{"compound": "180-degree domain wall lying in (010) in ferroelectric Pca21 HfO2", "system": "reversed tetragonal pattern, in-register polar layers, locally Pbca, under -2% biaxial strain across the polar axis", "method": "PBEsol", "remark": "not checked against measurements", "polarization difference across the wall, with oxygen crossing the cation plane [μC/cm2]": 133.5}